DFT results

| Crystal | Symmetry | Case | Theory | Computed band gap [eV] | observed |
|---|---|---|---|---|---|
| Hf3CN2 | C2/m | -1% biaxial strain in the (001) plane | DFT (PBEsol) | 0.0 | - |
| platinum palladium silicide PtPdSi2 | No. 31 | -1% biaxial strain parallel to (010) | DFT (PBEsol) | 0.0 | - |
| ScP | P63mc | on the lattice of InP | r2SCAN meta-GGA | 2.0 | unstrained ScP (Fm-3m): band gap = 1.1 eV (p to d gap) |
| gold hafnium sulfide Au2HfS3 | No. 9 | - | HSE06@PBE | 3.0 | - |